Crystal & Symmetry & Method & Effective mass of electrons [m_e] \\
\hline
Cu$_{2}$LuO$_{2}$ScTe$_{2}$ & #99 & DFT-PBEsol & 1.52 \\